Calculated properties

crystal & space group & theory & remark & ΔE$_{mix}$ vs. C2/c SnSO$_5$ and C2/c SnSeO$_5$ [meV atom⁻¹] \\
\hline
Sn2SeSO10 & C2 & r2SCAN0 & doubtful: it includes the strain energy of another functional's geometry & 6.232 \\